Computed values

At the RPBE//rev-vdW-DF2 level, the reaction Al(Me-amd)* → Al* + Me-amd* on Al/Cu-terminated η2-CuAl(001) (axes b < c < a) (Me-amd: N,N'-dimethylacetamidinate) (remark: this method puts whole depositions too far uphill) shows a reaction energy at infinite separation of the adsorbed species of -0.84 eV.

According to PBE0-D3(BJ) on r2SCAN+rVV10 geometries, the reaction Ga-O + CH3OH → Ga-OCH3 + H-O of one molecule with one Ga-O bond in amorphous InGaZnO4 (at one 1.84 Å bond picked for a low product, with the attacked Ga bonded to 4 O, and the leaving O to 2 Ga and 1 Zn at angles of 111° and 123° to the bond) (remark: the same calculation in r2SCAN+rVV10 missed its lab check on reaction energies; a learned potential made the glass; other bonds change too; the search is unsure in glasses with a metal) has a reaction energy relative to the gas-phase molecule and the pristine glass (negative = exothermic) of 0.10 eV.